Simulation summary

Task: estimate the PBE result for Sc3CrO6 in R-3.
Answer: unit cell dimension a 8.823 Å and c-axis length 10.275 Å
Experiment gives it a = 8.82, c = 10.22 Å.

Task: estimate the BEEF-vdW result for cubic boron nitride in F-43m, no. 216.
Answer: orientation-averaged shear modulus G 383 GPa, Young's modulus of a randomly oriented polycrystal 853 GPa, polycrystalline Poisson's ratio ν 0.113, stiffness matrix element C11 780 GPa, stiffness matrix element C12 161 GPa and stiffness matrix element C13 161 GPa
Experiment gives it a shear modulus of 409 GPa (cubic), a Young's modulus of 890 GPa (cubic, polycrystal, sintered single-phase compact), a Poisson's ratio of 0.121 (cubic, 298 K, isotropic aggregate average from single-crystal elastic constants), a C11 of 820 GPa (cubic (c-BN)) and a C12 of 190 GPa (cubic (c-BN)).